r2SCAN-L gives InGaAl4N3P3 (Cm, No. 8) (+3% uniaxial deformation along [100], cell otherwise fixed) a computed E_gap of 0.29 eV.